DFT results

Formula & Space group & Method & Calculated electronic band gap [eV] \\
\hline
F6 Ra1 Rb1 & Pm-3 & GGA-PBEsol & 0.00 \\